Compound	Symmetry	Method	Remark	net magnetization [μB per atom]
Sr2AlS3	P2/c	r2SCAN	-	0.0
triclinic Al3O4	P1	r2SCAN	-	0.0
Ni3VO5	P-1	r²SCAN+U	the magnetic order is undecided	0.2
triclinic Al2MgSiO6	P-1	r2SCAN	-	0.0
orthorhombic Mn2NF	Cmcm	r2SCAN	-	0.4
orthorhombic Mn3CaO4	Pmn21	HSE06	-	0.0
K2Ba2SCl4	Cmc21	r2SCAN	-	0.0
monoclinic TiCeGe2	P21/m	r2SCAN	the magnetic order is undecided	0.0
monoclinic Nb3Ti2C	C2/m	r2SCAN	-	0.0
orthorhombic AlLiH4	Pbcn	r2SCAN	-	0.0
trigonal Ir2MnB2	P-3m1	r2SCAN	-	0.0
rhombohedral Ga5As4P	R3m	r²SCAN+rVV10	-	0.0
rhombohedral PaAg4Sb3O12	R3m	r2SCAN	-	0.0
rhombohedral PtY3Gd3Sr4Ba3Te12	R3	r2SCAN	the magnetic order is undecided	0.3
orthorhombic Ga2Mg2O5	Pmma	r2SCAN	-	0.0
monoclinic As16O41	C2	r2SCAN	-	0.0
monoclinic SrB2O5H2	P2/c	r²SCAN+rVV10	-	0.0
ScNiZn3Bi4	P63/mmc	r²SCAN+rVV10	-	0.0
monoclinic Ru3P4	C2/m	r²SCAN+rVV10	-	0.0
orthorhombic PdNiGe	Pnma	r2SCAN	-	0.0
bct Sn	I4/mmm	r2SCAN	-	0.0
tetragonal Fe2SiO3Se	I4/mmm	r²SCAN+rVV10	-	0.0
Mg3N2	P63/mmc	r2SCAN	-	0.0
triclinic VTi2TeSe4	P1	r²SCAN+rVV10	-	0.0
cubic BeFeSi2	Fm-3m	r2SCAN	-	0.0
cubic Ni5Tc3Ti8	Pm-3m	r2SCAN	-	0.0
orthorhombic MnCo3Se4	Pmn21	r²SCAN+rVV10	-	0.2
monoclinic RuFeCaO4	P21/m	r²SCAN+U	-	0.1
tetragonal Ga2AgPd	P4/nmm	r2SCAN	-	0.0
EuHfF7	P21	r2SCAN	the magnetic order is undecided	0.7
orthorhombic PtY2O5	Pbam	r²SCAN+rVV10	-	0.0
monoclinic SnSc2Ge	C2/m	r2SCAN	the magnetic order is undecided	0.1